When a free-standing (101) film of 6 cation layers cut from anatase (I41/amd) TiO2 (2×1 cell, bare, doped with 1 Ba for Ti and 1 O vacancy per 39 Å² cell, dopants in the outermost cation layer) is calculated with r2SCAN+rVV10 (remark: not checked against measurements), the solution energy (taking up rock-salt BaO and giving off rutile TiO2) is -0.804 eV per Ba and the change in vacuum-level discontinuity on dopant incorporation (surface near the dopants minus remote surface) is -2.50 eV.